When a layer of sphalerite-structure AlGaN2 10 micrometres thick containing 2 × 10¹⁵ dopants per cubic centimetre is calculated with Quantum ESPRESSO (PBE), the breakdown voltage is 1920 V, the log10 of the tunnelling current at breakdown is -8.52 A/cm² and the electrons' drift velocity at breakdown is 1.15 10⁷ cm/s.
When a 0.8 µm thick In4AsP3 layer with a doping concentration of 2 × 10¹⁶ cm⁻³ is calculated with VASP (mBJ), the breakdown voltage is 36.0 V, the log10 of the tunnelling current at breakdown is -9.29 A/cm², the electrons' ionisation threshold is 3.18 eV and the electrons' drift velocity at breakdown is 0.498 10⁷ cm/s.
We ran VASP (PBE) on a 0.5 µm thick InP layer with a doping concentration of 1 × 10¹⁶ cm⁻³ and found that its breakdown voltage is 20.7 V, its log10 of the tunnelling current at breakdown is 2.42 A/cm², its electrons' drift velocity at breakdown is 0.609 10⁷ cm/s and its field at which holes ionise 10⁴ times per cm is 0.300 MV/cm.
When an Al3GaAs4 region 1 µm thick with a doping level of 1 × 10¹⁵ cm⁻³ is calculated with VASP (mBJ), the breakdown voltage is 46.2 V and the electrons' ionisation threshold is 3.36 eV.
We ran PBE bands corrected to HSE06 with PBE electron-phonon scattering, in energy-diffusion and device equations on a layer of sphalerite-structure GaN 10 micrometres thick containing 8 × 10¹⁵ dopants per cubic centimetre and found that its breakdown voltage is 960 V.
We ran diode avalanche simulation with ionisation coefficients from HSE06-matched PBE bands and PBE phonons on a Ga4AsP3 region 1 µm thick with a doping level of 1 × 10¹⁵ cm⁻³ and found that its breakdown voltage is 47.4 V.
We ran VASP (PBE) on 1.5 µm of Al3GaAsSb3, doped to 1e15 cm⁻³ and found that its breakdown voltage is 31.9 V, its log10 of the tunnelling current at breakdown is -4.45 A/cm² and its electrons' drift velocity at breakdown is 0.538 10⁷ cm/s.
We ran PBE bands corrected to HSE06 with PBE electron-phonon scattering, in energy-diffusion and device equations on a layer of wurtzite-phase Al2GaInN4 8 micrometres thick containing 2 × 10¹⁵ dopants per cubic centimetre and found that its breakdown voltage is 2160 V and its peak field at breakdown is 2.85 MV/cm.
When an Al3InP4 region 0.65 µm thick with a doping level of 1 × 10¹⁵ cm⁻³ is calculated with diode avalanche simulation with ionisation coefficients from HSE06-matched PBE bands and PBE phonons, the breakdown voltage is 46.3 V.
When a layer of wurtzite-phase BN 30 micrometres thick containing 2 × 10¹⁵ dopants per cubic centimetre is calculated with VASP (PBE), the breakdown voltage is 11200 V, the field at which electrons ionise 10⁴ times per cm is 8.79 MV/cm and the holes' ionisation threshold is 7.24 eV.
When 20 µm of 4H-SiC, doped to 7e15 cm⁻³ is calculated with VASP (PBE), the breakdown voltage is 1450 V, the peak field at breakdown is 1.87 MV/cm and the field at which electrons ionise 10⁴ times per cm is 1.99 MV/cm.
When 20 µm of 3C-GaN, doped to 2e15 cm⁻³ is calculated with VASP (mBJ), the breakdown voltage is 2860 V, the electrons' drift velocity at breakdown is 1.05 10⁷ cm/s and the holes' ionisation threshold is 4.04 eV.
We ran VASP (PBE) on a 1 µm thick AlGa3P4 layer with a doping concentration of 3 × 10¹⁶ cm⁻³ and found that its breakdown voltage is 40.0 V, its electrons' ionisation threshold is 2.74 eV and its electrons' drift velocity at breakdown is 0.673 10⁷ cm/s.
When a 10 um, 5E16/cm3 doped 2H-C drift region is calculated with Quantum ESPRESSO (PBE), the breakdown voltage is 741 V, the peak field at breakdown is 4.87 MV/cm and the holes' ionisation threshold is 6.40 eV.
We ran VASP (mBJ) on a 10 um, 1E16/cm3 doped 3C-AlN drift region and found that its breakdown voltage is 3300 V, its peak field at breakdown is 4.38 MV/cm, its log10 of the tunnelling current at breakdown is -18.7 A/cm² and its field at which electrons ionise 10⁴ times per cm is 3.99 MV/cm.
When a layer of sphalerite-structure BN 9 micrometres thick containing 2 × 10¹⁵ dopants per cubic centimetre is calculated with Quantum ESPRESSO (PBE), the breakdown voltage is 3140 V, the peak field at breakdown is 3.73 MV/cm, the field at which electrons ionise 10⁴ times per cm is 7.22 MV/cm and the electrons' drift velocity at breakdown is 1.67 10⁷ cm/s.